First-principles data

We ran DFT (r2SCAN) on Hf₄CP₂N (P3̄m1, No. 164) and found that its reflectance at a wavelength of 450 nm is 46 %, its reflectance at a wavelength of 550 nm is 47 %, its reflectance at a wavelength of 633 nm is 52 % and its reflectance at a wavelength of 650 nm is 52 %.
We ran DFT (r2SCAN) on Ba₃Cu₄Zn₂ intermetallic (C2/m, No. 12) and found that its real relative permittivity (n² − k²) at 633 nm is -7.5 and its imaginary part of the dielectric constant at a wavelength of 633 nm is 12.